DFT results

PW91 run on VTiO₄ (No. 65), (1 0 0) facet, 13.0 Å thick film finished: near-Fermi-level density of states (DOS, window half-width ≈ 0.2 eV) = 0.259 states/eV per atom, spin polarization P close to the Fermi level = 99.88 %, max. atomic spin moment ms = 0.972 μ_B
DFT-PBEsol run on Ga₃PAs₂ (No. 44), (0 1 0) facet, 17.8 Å thick film finished: E_vac − E_VBM = 4.98 eV
DFT-PBE run on ordered NbAs₀.₅P₀.₅ (No. 44), (1 0 0) facet, 5.1 Å thick film finished: surface energy per unit area = 2.38 J/m²
r2SCAN+D3(BJ)-ATM run on sulvanite-type NbCu₃Se₄ finished: mean high-frequency relative permittivity = 7.149, n∞ (orientational average) = 2.674, Δn (ne − no) = 0.000
DFT-PBE run on SnAuCu (No. 139), (0 0 1) facet, 13.0 Å thick film finished: E_vac − EF = 4.49 eV
MEAM (force field) run on delta-Al₃Ni₂ (No. 164), (101̄0) facet, 10.5 Å thick film finished: surface energy per unit area = 1.66 J/m²
DFT (LDA) run on MnCo₂Ti (No. 225) finished: a-axis length = 5.679 angstrom, calculated density = 8.001 g/cm3, average nearest-neighbor distance ⟨dNN⟩ = 2.459 angstrom, smallest interatomic separation = 2.459 angstrom
DFT-HSE06 run on Lu4ScGaAl2O12 (R3) (remark: doubtful: it includes the strain energy of another functional's geometry) finished: alloy formation enthalpy from the R3 parent compounds Lu₂GaAlO₆ and Lu₂ScAlO₆ = 2.776 meV atom⁻¹
DFT (LDA) run on Ta (Im-3m), (111) surface, 4.7 Å film finished: near-Fermi-level density of states (DOS, window half-width ≈ 0.2 eV) = 0.858 states/eV per atom
PET-OMat-S (machine-learned potential) run on TaAs (No. 109), (1 1 0) facet, 4.9 Å thick film finished: surface energy per unit area = 1.50 J/m²
PET-OMAD-S (machine-learned potential) run on Hg₁₀CdZnTe₁₂ (No. 1) finished: polycrystalline shear wave velocity = 1.232 km s⁻¹, Debye temperature ΘD from the average sound velocity = 132.7 K
DFT-PBE run on ordered Rb₀.₅Na₀.₅Cl₀.₅I₀.₅ (No. 99), (1 1 0) facet, 6.5 Å thick film finished: average nearest-neighbor distance ⟨dNN⟩ = 2.920 angstrom, slab thickness d between the centres of the outermost atoms = 3.501 angstrom, smallest interatomic separation = 2.641 angstrom
PET-MAD-S 1.6 (machine-learned potential) run on Si₄Ge₃C (No. 8) finished: alloy formation enthalpy from the P63mc parent compounds SiGe and SiC = 307.7 meV atom⁻¹
DFT-PBE run on C54 TiSi₂ finished: near-Fermi-level density of states (DOS, window half-width ≈ 0.2 eV) = 0.371 states/eV per atom
DFT-PBEsol run on Sr2HfTiO6 (I4/m), Nb substituting for Hf, 1 in 4 (remark: doubtful) finished: total spin magnetic moment of the cell = 0.259 μ_B, max. atomic spin moment ms = 0.032 μ_B
DFT (LDA) run on hexagonal GeO₂, Al substituting for Ge (Al_Ge), dopant: Al, 16.7% finished: total spin magnetic moment of the cell = 1 μ_B, max. atomic spin moment ms = 0.159 μ_B